Computed values

K5La4Si4O16F in I-4 by hybrid DFT (HSE06) → calculated band gap 6.92 eV